LAK on r²SCAN geometries predicts that a Ga atom (bonded to 5 O; to 4 O without the defect; 3.65 Å from the defect) at an O vacancy holding one H (charge -1; as H on metal; the missing O was bonded to 1 In, 1 Ga and 2 Zn; nearest metals Ga at 1.2 Å, Ga at 1.7 Å, Ga at 2.8 Å, Zn at 3.0 Å and In at 3.3 Å) in a-InGaZnO4 cooled at a rate of 3 × 10¹² K/s (remark: such values missed their lab check; a learned potential made the glass; it may ionize in a larger cell; metals trap two of the electrons, and in HSE06 such forms are almost never as stable as charge +1) has a ⁷¹Ga quadrupolar coupling constant C_Q of 18.0 MHz.